## InAl3AsSb3 (space group R3m), on the lattice of GaAl3AsSb3
PET-OMAD-S (machine-learned potential) results
remark: without LO-TO splitting
top optical phonon: 365 cm-1

## tetragonal WGe2 (space group I4/mmm), uniaxially strained by +0.75% along [100]
hybrid DFT (HSE06) results
remark: without LO-TO splitting
top optical phonon: 283 cm-1

## tetragonal MgTaN2 (space group I4_1/amd)
DFT (PBEsol) results
remark: without LO-TO splitting
top optical phonon: 590 cm-1

## rhombohedral Ni5Pb (space group R32), constrained to the Pd5Pb lattice
DFT (r2SCAN) results
remark: doubtful; without LO-TO splitting
top optical phonon: 177 cm-1

## orthorhombic La2Co4AsP3 (space group Amm2)
DFT (r2SCAN) results
remark: without LO-TO splitting
top optical phonon: 379 cm-1

## triclinic MgZnSeS (space group P1)
DFT (PBEsol) results
remark: without LO-TO splitting
top optical phonon: 350 cm-1

## hexagonal SrCaNI (space group P6_3mc)
DFT (PBEsol) results
remark: without LO-TO splitting
top optical phonon: 438 cm-1

## trigonal Bi2STeI2 (space group P3m1)
PET-MAD-S 1.6+D3(BJ) (machine-learned potential) results
remark: without LO-TO splitting
top optical phonon: 231 cm-1

## cubic LiPF6 (space group Fm-3m)
DFT (PBEsol) results
remark: without LO-TO splitting
top optical phonon: 806 cm-1

## rhombohedral Pd2Ag3 (space group R-3m)
PET-OMat-S (machine-learned potential) results
remark: without LO-TO splitting
top optical phonon: 182 cm-1

## LaPdZnPb2 (space group I-4m2)
DFT (PBEsol) results
remark: without LO-TO splitting
top optical phonon: 159 cm-1

## trigonal SrPb2Se3 (space group P-3m1)
DFT (r2SCAN) results
remark: without LO-TO splitting
top optical phonon: 166 cm-1